Computed values

When Cs2PdBi2 (space group Cmcm) (temperature: 300, doping: 20) is calculated with r2SCAN's bands with HSE06's correction to the gap (with spin-orbit coupling), the calculated band gap with spin-orbit coupling, negative for an overlap is 0.93 eV.

When Sr2Sn (space group Fm-3m) (temperature: 300, doping: 20) is calculated with r2SCAN's bands with HSE06's correction to the gap (with spin-orbit coupling), the calculated band gap with spin-orbit coupling, negative for an overlap is 0.84 eV.

When chalcopyrite copper gallium diselenide (space group I-42d) (temperature: 300, doping: 20) is calculated with r2SCAN's bands with HSE06's correction to the gap (with spin-orbit coupling), the calculated band gap with spin-orbit coupling, negative for an overlap is 1.33 eV.

When chalcopyrite CuGaTe2 (space group I-42d) (temperature: 300, doping: 20) is calculated with r2SCAN's bands with HSE06's correction to the gap (with spin-orbit coupling), the calculated band gap with spin-orbit coupling, negative for an overlap is 1.20 eV.